Calculated properties

gas-phase reaction Ti(CH3)Cl3 + HI → Ti(CH3)Cl2I + HCl / ωB97M-V//ωB97X-D3(BJ) / Eckart tunnelling factor κ at 100 °C for the highest TS: 1.2 / Eckart tunnelling factor κ at 200 °C for the highest TS: 1.1 / Eckart tunnelling factor κ at 300 °C for the highest TS: 1.1 / Eckart tunnelling factor κ at 400 °C for the highest TS: 1.1
initially bare 4H-SiC(11-20) after adsorption of 7.5 H per nm², reaction 1/2 H2(g) → H(surface), 1.07 nm² cell / r2SCAN+rVV10 (remark: this method missed its lab check on metals) / mean ΔE_rxn from zero up to this coverage: -1.29 eV / ΔEr averaged over the coverage interval starting at 3.7 nm⁻² and ending at this coverage: -1.30 eV
NiSi (space group Pnma, #62), one I atom captured by the Si monovacancy, I next to 6 Ni and 3 Si, including the vacancy's formation, I taken from I2 gas, removed Si referred to the pure element / RPBE on rescaled r2SCAN geometries (remark: not checked against measurements) / solution energy E_sol excluding zero-point energy: 4.13 eV / E_sol incl. r2SCAN ZPE: 4.15 eV
Mo(110) with no preadsorbed species, band of the antisymmetric Ru-C stretch of CH2 bonded to C and Ru (2 modes per cell) at the reacting site after the step Ru(dmbd)(CO)3 → Ru(dmbd)(CO)2* + CO* (dmbd = 2,3-dimethylbutadiene), 1.1 nm² cell / r2SCAN+rVV10 (remark: not checked against measurements; the product may have lower forms) / infrared intensity I⊥ (per cell, field perpendicular to the surface plane): 0.8 km/mol